m-HfO<sub>2</sub>(-111) with surface hydroxyls present as bridging OH (2.3 nm⁻²) and terminal OH (2.3 nm⁻²), reaction [C4H9S]* + MoO2Cl2 → Cl* + [C4H9S]MoO2Cl at a full inhibitor layer of butanethiol (bound by BuSH + OH* → C4H9S* + H2O; 3.8 per nm²), in-plane cell area 1.31 nm², pressure of the gas 10 Pa by transition-state theory on r²SCAN+rVV10 (remark: not checked against measurements; a higher saddle may lie on the way; in the adsorbed product the ligand only bridges to the surface; no saddle was found; the products lie above the transition state; with estimated vibrations) => log10 of the net rate per site in s⁻¹, ignoring competing reactions (250 °C) 2.1, log10 of the net rate per site in s⁻¹, ignoring competing reactions (400 °C) 2.9, log10 of the net rate per site in s⁻¹, ignoring competing reactions (550 °C) 3.3
ZnO(0001) (wurtzite, hydroxylated, bridging OH 5.6/nm²), reaction Hf(NMe2)4 → Hf(NMe2)3* + NMe2* (Hf(NMe2)4 = tetrakis(dimethylamido)hafnium) at a full inhibitor layer of butanethiol (bound by BuSH + OH* → C4H9S* + H2O; 5.5 per nm²), in-plane cell area 1.44 nm², pressure of the gas 10 Pa by transition-state theory on rev-vdW-DF2//r²SCAN+rVV10 (remark: not checked against measurements; from a constrained structure, not a true saddle; the polar slab has an unscreened field; with estimated vibrations) => log10 of the rate constant of the reaction from the adsorbed state in s⁻¹ (250 °C) -94.0
bare Cu(111), reaction Ru(tmm)(CO)3 → Ru(tmm)(CO)2* + CO* (Ru(tmm)(CO)3 = tricarbonyl(trimethylenemethane)ruthenium), 0.88 nm² cell by RPBE//r²SCAN+rVV10 (remark: r2SCAN+rVV10 missed its lab check on barriers; an approximate top, which may be no true saddle) => transition-state energy (relative to the separated reactants) 1.95 eV
clean W(110) surface, reaction Mo(cht)(CO)3 → Mo(cht)(CO)2* + CO* (Mo(cht)(CO)3 = tricarbonyl(cycloheptatriene)molybdenum) at a full inhibitor layer of aniline (bound by aniline → C6H6N* + ½ H2; 2.7 per nm²), 1.48 nm² supercell by r²SCAN+rVV10 (remark: not checked against measurements) => reaction energy (from the separated reactants to the adsorbed products) -1.67 eV
pristine (100) surface of TiN, reaction [C3H5O]* + Ru(EtCp)2 → EtCp* + [C3H5O]Ru(EtCp)* (Ru(EtCp)2 = bis(ethylcyclopentadienyl)ruthenium) at a full inhibitor layer of acetone (bound by acetone → C3H5O* + ½ H2; 3.4 per nm²), 1.78 nm² supercell by rev-vdW-DF2//r²SCAN+rVV10 (remark: not checked against measurements; from a constrained structure, not a true saddle) => transition-state energy (relative to the separated reactants) 4.38 eV, activation barrier (from the adsorbed state) 4.99 eV
amorphous Ta<sub>2</sub>O<sub>5</sub> (4.7 OH per nm²) after chemisorption of (ethylcyclopentadienyl)(dimethylpentadienyl)ruthenium as O-Ru(EtCp)* at O-H* sites with release of Hdmpd, reaction Ru(EtCp)* + H2 → RuH(EtCp)* + H* (with that H on an atom that held the fragment), in-plane cell area 1.27 nm², pressure of the gas 10 Pa by transition-state theory on HSE06-D3(BJ)//r²SCAN+rVV10 (remark: not checked against measurements; one patch of a glass that a learned potential made; the precursor's own reaction is doubtful; the slab has a lower form) => log10 of the reverse rate constant in s⁻¹ (250 °C) 8.5
amorphous MoO3 with 4.1 OH per nm² (a model of molybdenum's native oxide), carrying the product of Ru(chd)(CO)3 → Ru(chd)(CO)2* + CO, reaction Ru(chd)(CO)2* + H2 → Ru(chd)(CO)2(H2) (which leaves the surface), in-plane cell area 1.46 nm², pressure of the gas 10 Pa by transition-state theory on HSE06-D3(BJ)//r²SCAN+rVV10 (remark: not checked against measurements; a spin crossing wasn't calculated; its electronic state is in doubt; no saddle was found; one patch of a glass that a learned potential made; the barrier from the intact adsorbed state is unknown; the precursor's own reaction is doubtful) => log10 of the reaction probability per collision (250 °C) -5.7
amorphous SiO<sub>2</sub> with 4.1×10¹⁴ OH/cm², bis(cyclopentadienyl)nickel adsorbed on a full inhibitor layer of (dimethylamino)trimethylsilane (bound by SiMe3(NMe2) + H* → SiC3H9* + C2H7N; 2.8 per nm²), in-plane cell area 1.45 nm², pressure of the gas 10 Pa by transition-state theory on r²SCAN+rVV10 (remark: not checked against measurements; one patch of a glass that a learned potential made; the slab has a lower form; with estimated vibrations) => log10 of the equilibrium fractional coverage by the intact molecule, ignoring reactions (250 °C) -7.8
clean Ru(0001) surface, bis(ethylcyclopentadienyl)ruthenium adsorbed on a full inhibitor layer of benzoic acid (bound by PhCOOH → C7H5O2* + ½ H2; 1.9 per nm²), in-plane cell area 1.57 nm², pressure of the gas 10 Pa by transition-state theory on optB88-vdW//r²SCAN+rVV10 (remark: not checked against measurements; with estimated vibrations) => log10 of the equilibrium fractional coverage by the intact molecule, ignoring reactions (250 °C) -4.4
(0001) surface of wurtzite CoO bearing 5.7 bridging OH groups per square nanometre, representing cobalt native oxide, reaction Ru(tmm)(CO)3 → C7H5O3Ru* + H* (by C-H scission, and then H2O leaves to the gas; Ru(tmm)(CO)3 = tricarbonyl(trimethylenemethane)ruthenium) at a full inhibitor layer of aniline (bound by aniline + OH* → C6H6N* + H2O; 3.6 per nm²), less one molecule per cell,, in-plane cell area 1.40 nm², pressure of the gas 10 Pa by transition-state theory on r²SCAN+rVV10 (remark: not checked against measurements; an unconfirmed saddle; other bonds change too; with estimated vibrations) => log10 of the reverse rate constant in s⁻¹ (250 °C) 12.5
clean Co(0001) surface, reaction C4H7O* + H2 → butanal + H* at a full inhibitor layer of butanal (bound by butanal → C4H7O* + ½ H2; 6.1 per nm²), in-plane cell area 1.47 nm², pressure of the gas 10 Pa by transition-state theory on optB88-vdW//r²SCAN+rVV10 (remark: r2SCAN+rVV10 missed its lab check on layers' densities and losses; a higher saddle may lie on the way; an upper limit; the reference surface relaxed to a lower form; the surface rearranged as it relaxed) => log10 of the reaction probability per collision (250 °C) -4.9
amorphous Al<sub>2</sub>O<sub>3</sub> with 7.2×10¹⁴ OH/cm², bis(acetylacetonato)dioxomolybdenum adsorbed on a full inhibitor layer of bis(dimethylamino)dimethylsilane (bound by SiMe2(NMe2)2 + H* → SiC4H12N* + C2H7N; 1.8 per nm²), less one molecule per cell,, 1.11 nm² supercell by transition-state theory on r²SCAN+rVV10 (remark: not checked against measurements; crowded by its periodic images; one patch of a glass that a learned potential made; the slab has a lower form; with estimated vibrations) => Arrhenius activation energy of molecular desorption (250 °C) 1.95 eV, log10 of the prefactor of molecular desorption in s⁻¹ (250 °C) 21.5, log10 of the rate constant of molecular desorption in s⁻¹ (150 °C) -1.7, log10 of the rate constant of molecular desorption in s⁻¹ (250 °C) 2.8, log10 of the rate constant of molecular desorption in s⁻¹ (350 °C) 5.8
4H-SiC(0001) with 1 ML of OH (one atop each surface Si), reaction Mo(PhEt)2 → Mo(PhEt)* + PhEt (Mo(PhEt)2 = bis(ethylbenzene)molybdenum), in-plane cell area 0.98 nm², pressure of the gas 10 Pa by transition-state theory on HSE06-D3(BJ)//r²SCAN+rVV10 (remark: r2SCAN+rVV10 missed its lab check on sticking probabilities; a lower path may exist; an electron probably moves on adsorption; crowded by its periodic images; its electronic state is in doubt; on the hexagonally stacked one of this polytype's two terraces; the path was followed in a higher electronic state; the saddle covers only part of the step; the saddle may be that of another motion) => log10 of the net rate per site in s⁻¹, ignoring competing reactions (150 °C) -18.4, log10 of the net rate per site in s⁻¹, ignoring competing reactions (250 °C) -15.1, log10 of the net rate per site in s⁻¹, ignoring competing reactions (350 °C) -12.8, log10 of the net rate per site in s⁻¹, ignoring competing reactions (450 °C) -11.1
θ-TaN(0001) (full NH layer at the lattice positions of the next N), MoO2Cl2 adsorbed, 0.89 nm² supercell by transition-state theory on optB88-vdW//r²SCAN+rVV10 (remark: not checked against measurements; crowded by its periodic images; its electronic state is in doubt; the adsorbed molecule is an ion) => Arrhenius activation energy of molecular desorption (250 °C) 0.71 eV, log10 of the rate constant of molecular desorption in s⁻¹ (150 °C) 7.5, log10 of the rate constant of molecular desorption in s⁻¹ (250 °C) 9.1, log10 of the rate constant of molecular desorption in s⁻¹ (350 °C) 10.2, log10 of the rate constant of molecular desorption in s⁻¹ (450 °C) 11.0
clean Ir(111) surface, reaction [C4H9S]* + HfCl4 → Cl* + [C4H9S]HfCl3 at a full inhibitor layer of butanethiol (bound by BuSH → C4H9S* + ½ H2; 5.7 per nm²), less one molecule per cell,, 1.59 nm² supercell by rev-vdW-DF2//r²SCAN+rVV10 (remark: not checked against measurements; from a constrained structure, not a true saddle; the top may be a constrained point on the way into the layer) => transition-state energy (relative to the separated reactants) 0.95 eV
amorphous InGaZnO<sub>4</sub> (6.9 OH per nm²) that has undergone O-H* + MoOCl<sub>4</sub> → O-MoOCl<sub>3</sub>* + HCl, H2 adsorbed, 1.16 nm² supercell by optB88-vdW//r²SCAN+rVV10 (remark: not checked against measurements; one patch of a glass that a learned potential made; the precursor's own reaction is doubtful; the reference surface relaxed to a lower form; the slab has a lower form) => molecular adsorption energy (negative if bound) -0.13 eV
Si<sub>0.5</sub>Ge<sub>0.5</sub>(100)(2×1) at 1 ML H coverage (one H on each dimer atom), reaction MoF6 → MoF5* + F* (opening one of the surface's Si-Ge bonds), 1.22 nm² supercell by rev-vdW-DF2//r²SCAN+rVV10 (remark: r2SCAN+rVV10 missed its lab check on barriers; a spin crossing wasn't calculated; an electron probably moves on adsorption; from a constrained structure, not a true saddle; its electronic state is in doubt; one random arrangement of the alloy; the path was followed in a higher electronic state) => activation barrier (from the adsorbed state) 1.00 eV
amorphous TiO2 with 4.1 OH per nm², carrying the product of O-H* + Ru(chd)(CO)3 → O-Ru(CO)3(chd·H)*, reaction Ru(CO)3(chd·H)* + H2 → RuH(CO)3* + chd·H2, 1.46 nm² cell, gas at 10 Pa by transition-state theory on optB88-vdW//r²SCAN+rVV10 (remark: not checked against measurements; one patch of a glass that a learned potential made) => log10 of the net rate per site in s⁻¹, ignoring competing reactions (150 °C) -9.6, log10 of the net rate per site in s⁻¹, ignoring competing reactions (250 °C) -7.1, log10 of the net rate per site in s⁻¹, ignoring competing reactions (350 °C) -5.5, log10 of the net rate per site in s⁻¹, ignoring competing reactions (450 °C) -4.3
clean Mo(110) surface, MoO2Cl2 adsorbed on a full inhibitor layer of (dimethylamino)dimethyl(3,3,3-trifluoropropyl)silane (bound by SiMe2(C2H4CF3)(NMe2) → SiC7H15NF3* + ½ H2; 2.0 per nm²), less one molecule per cell,, in-plane cell area 1.54 nm², pressure of the gas 10 Pa by transition-state theory on rev-vdW-DF2//r²SCAN+rVV10 (remark: not checked against measurements; with estimated vibrations) => log10 of the equilibrium fractional coverage by the intact molecule, ignoring reactions (400 °C) 0.0
OH-terminated a-WO<sub>3</sub> (4.1 OH/nm²) as a model for tungsten native oxide, MoCl5 adsorbed on a full inhibitor layer of acetic acid (bound by AcOH + OH* → C2H3O2* + H2O; 3.4 per nm²), less one molecule per cell,, 1.46 nm² supercell by r²SCAN+rVV10 (remark: one patch of a glass that a learned potential made) => shortest distance from the molecule's Mo to an inhibitor's O 2.11 Å, height of the precursor's Mo above the undisturbed layer's top heavy atom 1.1 Å, net Bader charge of the adsorbed molecule -0.10 e
hydroxylated rutile SnO<sub>2</sub>(110), with 4.7 terminal OH and 4.7 bridging OH per nm², reaction O-H* + MoF6 → O-MoF5* + HF, 1.29 nm² supercell by ωB97M-V//r²SCAN+rVV10 (remark: r2SCAN+rVV10 missed its lab check on barriers; a lower path may exist; a proton moves first, over the path's highest saddle; includes a surface proton's move; other bonds change too; sensitive to the slab's thickness) => activation barrier (from the adsorbed state) 0.33 eV
clean Pt(111) surface, reaction C4H7O* → C4H6O + H* at a full inhibitor layer of butanal (bound by butanal → C4H7O* + ½ H2; 5.4 per nm²), 1.67 nm² supercell by transition-state theory on rev-vdW-DF2//r²SCAN+rVV10 (remark: r2SCAN+rVV10 missed its lab check on layers' densities and losses; other bonds change too; the reference surface relaxed to a lower form) => Arrhenius activation energy of desorption of the gaseous product (250 °C) 1.44 eV, log10 of the rate constant of desorption of the gaseous product in s⁻¹ (250 °C) 5.8
GaN(0001) surface terminated by OH on three quarters of the top Ga and by H<sub>2</sub>O on the remaining quarter, reaction Mo(CO)6 → Mo(CO)5* + CO, 1.05 nm² supercell by HSE06-D3(BJ)//r²SCAN+rVV10 (remark: not checked against measurements; the polar slab has an unscreened field; the slab has a lower form) => reaction energy (from the separated reactants to the adsorbed products) 0.25 eV, reaction energy (from the separated reactants to the separated products) 0.45 eV, desorption energy of the gaseous product 0.20 eV
clean (010) surface of orthorhombic NiSi (Pnma, b < a and b < c), bis(ethylcyclopentadienyl)ruthenium adsorbed on a full inhibitor layer of aniline (bound by aniline → C6H6N* + H*; 2.7 per nm²), less one molecule per cell,, 1.13 nm² supercell by r²SCAN+rVV10 (remark: not checked against measurements; crowded by its periodic images; the slab has a lower form) => molecular adsorption energy (negative if bound) -1.25 eV
β-Si3N4(0001) with 6.0 OH and 6.0 NH per nm², carrying the product of O-H* + Ru(EtCp)(NC4H4) → O-Ru(EtCp)* + pyrrole, H2 adsorbed, 1.50 nm² cell by r²SCAN+rVV10 (remark: not checked against measurements; the slab has a lower form) => molecular adsorption energy (negative if bound) -0.62 eV